| compound | system | theory | remark | surface segregation energy of a substitutional solute from bulk CuAl2 onto the CuAl2 fracture surface (< 0 when bound) [eV] |
|---|---|---|---|---|
| Ru substituting for Al at the coincidence interface of Al-terminated θ-CuAl2(001) with Ta-terminated WC-type TaN(0001) | one solute atom per 1.08 nm², matched at 3:15 surface cells, rotated by 15°, TaN strained by 0.1% and -3.7% | r2SCAN meta-GGA | not checked against measurements; an idealized interface, with no sites tried inside the TaN; the host has moments that may be an artifact; the conductor would break within itself first; the fracture surfaces are metastable | -2.09 |